Ni$_{4}$RuCo$_{3}$Si$_{4}$ (space group P-1, triclinic), +1% equibiaxial strain in (100) by DFT-PBEsol → density of states within about 0.4 eV of the Fermi level 0.791 states/eV per atom, energy relative to the unstrained cell 2.405 meV/atom, mean in-plane stress, positive in tension 3.512 GPa
ZnAu$_{6}$V (space group P4/mmm, tetragonal) by WC → density of states within about 0.4 eV of the Fermi level 0.597 states/eV per atom, largest spin moment on one atom 2.742 μB
Cu$_{3}$W (space group Immm, orthorhombic) by HSE03 → density of states within about 0.4 eV of the Fermi level 0.469 states/eV per atom
NiPtGe$_{2}$ (space group Pm, monoclinic) by WC → density of states within about 0.4 eV of the Fermi level 0.323 states/eV per atom
CoScBC (space group Pmc2$_{1}$, orthorhombic) by DFT-PBEsol → density of states within about 0.4 eV of the Fermi level 0.628 states/eV per atom
Cu$_{11}$Co (space group C2/m, monoclinic) by DFT-r2SCAN → density of states within about 0.4 eV of the Fermi level 0.332 states/eV per atom, spin polarisation near the Fermi level -15.18 %, largest spin moment on one atom 1.889 μB
In$_{6}$Rh$_{4}$Ti$_{3}$Sc$_{3}$ (space group Amm2, orthorhombic) by DFT-PBEsol → density of states within about 0.4 eV of the Fermi level 0.627 states/eV per atom
In$_{4}$Rh$_{6}$NbTi (space group Fmmm, orthorhombic) by HISS → density of states within about 0.4 eV of the Fermi level 0.358 states/eV per atom
NiFeMo$_{6}$Nb$_{8}$ (space group Fmmm, orthorhombic) by BEEF-vdW → density of states within about 0.4 eV of the Fermi level 0.807 states/eV per atom
Cr6FePd5 (space group Immm) by SCAN+rVV10 → density of states within about 0.4 eV of the Fermi level 1.073 states/eV per atom, spin polarisation near the Fermi level 31.86 %, largest spin moment on one atom 3.009 μB
Ru$_{2}$BC$_{3}$ (space group Fmm2, orthorhombic) by SCAN+rVV10 → density of states within about 0.4 eV of the Fermi level 0.517 states/eV per atom
Pd4Mg3Al (space group Im-3m) by WC → density of states within about 0.4 eV of the Fermi level 0.370 states/eV per atom
Ni$_{7}$PtB$_{4}$ (space group Cmm2, orthorhombic) by r²SCAN+rVV10 → density of states within about 0.4 eV of the Fermi level 0.608 states/eV per atom
Sn$_{3}$In$_{3}$Ni$_{4}$ (space group P2/c, monoclinic) by DFT-r2SCAN → density of states within about 0.4 eV of the Fermi level 0.385 states/eV per atom
Ga$_{10}$NiLa$_{2}$ (space group I4/mmm, tetragonal) by DFT-r2SCAN → density of states within about 0.4 eV of the Fermi level 0.246 states/eV per atom
Pd3Sn7 (space group Im-3m) by DFT-PBEsol (remark: doubtful) → density of states within about 0.4 eV of the Fermi level 0.512 states/eV per atom
Si5S6 (space group C2/m) by DFT-r2SCAN → density of states within about 0.4 eV of the Fermi level 0.282 states/eV per atom
Al$_{8}$Ni$_{2}$Rh$_{4}$PtIr (space group Imm2, orthorhombic) by vdW-DF-cx → density of states within about 0.4 eV of the Fermi level 0.459 states/eV per atom
ZrNbSe3Te (space group Pm), +3% biaxial strain in the (001) plane, other dimensions held by MS-PBEl → density of states within about 0.4 eV of the Fermi level 0.555 states/eV per atom
AuNi$_{2}$Pd$_{9}$ (space group P4/mmm, tetragonal), external pressure of 12 GPa by AM05+SOC → density of states within about 0.4 eV of the Fermi level 1.445 states/eV per atom, largest spin moment on one atom 0.772 μB, largest orbital moment on one atom, in size 0.098 μB
W3TiS6Te2 (space group Imm2) by HSE06+D3(BJ) → density of states within about 0.4 eV of the Fermi level 0.171 states/eV per atom
ordered Hg$_{0.5}$Zn$_{1.5}$SnO$_{3}$ (space group P4mm, tetragonal) by DFT (LDA) → density of states within about 0.4 eV of the Fermi level 0.207 states/eV per atom
PbSnIn$_{2}$Ag$_{8}$Sb$_{4}$ (space group Cmmm, orthorhombic) by r²SCAN+SOC (remark: doubtful) → density of states within about 0.4 eV of the Fermi level 0.347 states/eV per atom
TaCa$_{6}$SO$_{7}$ (space group F-43m, cubic) by MS-PBEl → density of states within about 0.4 eV of the Fermi level 0.315 states/eV per atom
CoTi$_{4}$Se$_{8}$ (space group C2/m, monoclinic) by DFT-r2SCAN → density of states within about 0.4 eV of the Fermi level 0.443 states/eV per atom, spin polarisation near the Fermi level -21.36 %, largest spin moment on one atom 1.912 μB
Cu$_{2}$Pd$_{8}$Fe (space group C2/m, monoclinic), -2% equibiaxial strain in (001) by DFT-r2SCAN → density of states within about 0.4 eV of the Fermi level 0.804 states/eV per atom, spin polarisation near the Fermi level -26.20 %, largest spin moment on one atom 3.615 μB, energy relative to the unstrained cell 9.495 meV/atom, mean in-plane stress, positive in tension -5.342 GPa
Ni$_{3}$PdZr$_{2}$HfSb$_{4}$ (space group Pm, monoclinic), +1.6% equibiaxial strain in (001) by r²SCAN-L → density of states within about 0.4 eV of the Fermi level 0.477 states/eV per atom
Bi$_{4}$Pt$_{3}$La$_{3}$ (space group I-43d, cubic), +2% equibiaxial strain in (001) by DFT-PBEsol → density of states within about 0.4 eV of the Fermi level 0.777 states/eV per atom, energy relative to the unstrained cell 6.825 meV/atom, mean in-plane stress, positive in tension 2.151 GPa
CuAlPt$_{2}$W$_{2}$ (space group P2$_{1}$/m, monoclinic), -3% equibiaxial strain in (001) by LDA (VWN) → density of states within about 0.4 eV of the Fermi level 0.465 states/eV per atom
Al$_{3}$Ti$_{5}$ (space group I4/mcm, tetragonal) by DFT-r2SCAN → density of states within about 0.4 eV of the Fermi level 0.780 states/eV per atom, spin polarisation near the Fermi level -6.09 %, largest spin moment on one atom 0.610 μB
InMo$_{3}$O$_{9}$ (space group P6mm, hexagonal), uniaxially strained by +3.6% along [0001], zero transverse strain by DFT-r2SCAN → density of states within about 0.4 eV of the Fermi level 0.198 states/eV per atom, spin polarisation near the Fermi level 71.45 %, largest spin moment on one atom 0.323 μB, energy relative to the unstrained cell 3.564 meV/atom, uniaxial stress, positive in tension 2.257 GPa
Al$_{2}$AuPd (space group P-3m1, trigonal) by HSE03 → density of states within about 0.4 eV of the Fermi level 0.368 states/eV per atom